Q: What does PBEsol give for a neutral O vacancy (site 3 of 4) in Ba2YB2O6Cl (P21/m) (48-atom cell, from the pure elements)?
A: The E_form is 6.38 eV.

Q: What does HSE06 give for the H_i^0 defect in triclinic Hg3Cd3Se2Te4 (P1) (24-atom cell, from the pure elements) (remark: doubtful: it includes the strain energy of another functional's geometry)?
A: The E_form is 1.23 eV.

Q: What does HSE06 give for a neutral C interstitial in HfTa2Nb3N6 (P-6m2) (48-atom cell, from the pure elements) (remark: doubtful: it includes the strain energy of another functional's geometry)?
A: The E_form is 5.14 eV.

Task: estimate the LDA result for the V_Ag^0 defect (site 2 of 2) in hexagonal silver iodide (AgI) (P63mc) (32-atom cell, I-rich) (remark: doubtful: it includes the strain energy of another functional's geometry).
Answer: E_form -0.10 eV

Task: estimate the OFR2 result for the v_C^0 defect in trigonal VTa5CN5 (P3m1) (48-atom cell, from the pure elements) (remark: doubtful: it includes the strain energy of another functional's geometry).
Answer: E_form 2.04 eV

Task: estimate the LDA result for the V_Ga^0 defect (3-fold site) in tetragonal Ga6Y (P4/nbm) (28-atom cell, Ga-rich) (remark: doubtful: it includes the strain energy of another functional's geometry).
Answer: E_form 1.15 eV

Q: What does TM give for the Fe_Cu^0 defect in cubic CuPt6Fe (Fm-3m) (32-atom cell, from the pure elements) (remark: not the ground state; doubtful: it includes the strain energy of another functional's geometry)?
A: The E_form is -0.58 eV.

Q: What does HSE06 give for the H_i^0 defect in rhombohedral NbSc6O12 (R-3) (38-atom cell, from the pure elements) (remark: doubtful: it includes the strain energy of another functional's geometry)?
A: The E_form is -3.02 eV.

Task: estimate the HSE06 result for the As_Ga^0 defect (site 4 of 4) in orthorhombic ordered GaP0.875As0.125 (Fmm2) (32-atom cell, from the pure elements) (remark: doubtful: it includes the strain energy of another functional's geometry).
Answer: E_form 2.98 eV

Task: estimate the PBEsol result for the V_P^0 defect (site 1 of 6) in monoclinic ordered Ga0.375Al0.625P0.75As0.25 (Pm) (32-atom cell, from the pure elements).
Answer: E_form 3.89 eV

Task: estimate the SOGGA result for a neutral Zn-on-Pd antisite in Ti2PdCu2Zn2 (R-3m) (28-atom cell, from the pure elements) (remark: doubtful: it includes the strain energy of another functional's geometry).
Answer: E_form 0.70 eV

Task: estimate the PBEsol result for the V_Li^0 defect (site 1 of 2) in hexagonal lithium peroxide (LiO) (P-6m2) (48-atom cell, O-rich).
Answer: E_form 0.38 eV